DFT results

* V<sub>2</sub>CoOs in P4/mmm: r2SCAN elastic shear modulus 107 GPa, tensile modulus 282 GPa
* triclinic HZO(001) [baddeleyite (001)]/4H silicon carbide (11-20) interface: r²SCAN+rVV10 with HSE06 band edges valence-band edge of HfZrO<sub>4</sub> above that of SiC -2.60 eV, conduction-band edge of HfZrO<sub>4</sub> above that of SiC -0.378 eV
* aluminum titanate (010)/SrGd<sub>2</sub>O<sub>4</sub>(001) interface: r²SCAN+rVV10 with HSE06 band edges (remark: 4f levels left out) valence-band edge of Al<sub>2</sub>TiO<sub>5</sub> above that of SrGd<sub>2</sub>O<sub>4</sub> -0.784 eV, conduction-band edge of Al<sub>2</sub>TiO<sub>5</sub> above that of SrGd<sub>2</sub>O<sub>4</sub> -1.15 eV
* In0.125Ga0.875As0.625Sb0.375/In0.0625Al0.5625Ga0.375As0.375Sb0.625 on InP(001): HSE06 + SOC conduction-band edge of In<sub>0.0625</sub>Al<sub>0.5625</sub>Ga<sub>0.375</sub>As<sub>0.375</sub>Sb<sub>0.625</sub> above that of In<sub>0.125</sub>Ga<sub>0.875</sub>As<sub>0.625</sub>Sb<sub>0.375</sub> 0.688 eV, valence-band edge of In<sub>0.125</sub>Ga<sub>0.875</sub>As<sub>0.625</sub>Sb<sub>0.375</sub> above that of In<sub>0.0625</sub>Al<sub>0.5625</sub>Ga<sub>0.375</sub>As<sub>0.375</sub>Sb<sub>0.625</sub> 0.0582 eV, calculated bandgap of In<sub>0.125</sub>Ga<sub>0.875</sub>As<sub>0.625</sub>Sb<sub>0.375</sub> 0.596 eV, calculated bandgap of In<sub>0.0625</sub>Al<sub>0.5625</sub>Ga<sub>0.375</sub>As<sub>0.375</sub>Sb<sub>0.625</sub> 1.34 eV
* titanium nitride (001) (rock salt type)–rhodium(111) interface: r²SCAN+rVV10 work of separation 3.06 J/m2, adhesion work (no more than twice the surface energy of the metal) 3.06 J/m2, contact angle θ 81.6 degrees, interface distance d<sub>int</sub> 2.18 Å
* gallium oxide (100) (β-gallia structure)–rhenium(0001) interface: r²SCAN+rVV10 interface distance d<sub>int</sub> 2.23 Å
* gold(110)/monoclinic gallium oxide (100) interface, coincidence cell 2: r²SCAN+rVV10 minimum atom–atom distance between film and substrate 2.51 Å, interface dipole Δ 0.389 eV
* AuNb on amorphous Al2O3: r²SCAN with HSE06 band edges (remark: a learned potential made the glass; doubtful) p-type SBH 3.92 eV